EAM (force field) run on MgZrPdAg (space group F-43m) finished: aggregate compressional wave velocity VP = 4.681 km s⁻¹, vt (polycrystal) = 2.006 km s⁻¹, Debye characteristic temperature from elastic data = 253.9 K
MACE-MPA-0+D3(BJ) (machine-learned potential) run on Al2Ga3AsP3Sb (space group C2) finished: aggregate compressional wave velocity VP = 5.640 km s⁻¹, vt (polycrystal) = 3.006 km s⁻¹, Debye characteristic temperature from elastic data = 355.7 K
PET-MAD-S 1.6 (machine-learned potential) run on InTa4Se4S4 (space group F-43m) finished: aggregate compressional wave velocity VP = 3.484 km s⁻¹, vt (polycrystal) = 1.597 km s⁻¹, Debye characteristic temperature from elastic data = 190.2 K
GGA-PBEsol run on Hf3TiRh4Si4 (space group Pm) finished: aggregate compressional wave velocity VP = 5.818 km s⁻¹, vt (polycrystal) = 3.209 km s⁻¹, Debye characteristic temperature from elastic data = 430.8 K
r²SCAN run on Ni2PtCo3Mn2 (space group Cmmm) finished: aggregate compressional wave velocity VP = 5.034 km s⁻¹, vt (polycrystal) = 2.590 km s⁻¹, Debye characteristic temperature from elastic data = 375.1 K
GGA-PBEsol run on Sn3Ga2Y4Ge (space group Cm) finished: aggregate compressional wave velocity VP = 4.257 km s⁻¹, vt (polycrystal) = 2.284 km s⁻¹, Debye characteristic temperature from elastic data = 264.1 K
r²SCAN run on CsFeI3 (space group C2/m) finished: aggregate compressional wave velocity VP = 1.845 km s⁻¹, vt (polycrystal) = 1.002 km s⁻¹, Debye characteristic temperature from elastic data = 94.19 K
PET-MAD-S 1.6 (machine-learned potential) run on MoLuRa2O6 (space group Fm-3m) finished: aggregate compressional wave velocity VP = 4.824 km s⁻¹, vt (polycrystal) = 2.749 km s⁻¹, Debye characteristic temperature from elastic data = 369.4 K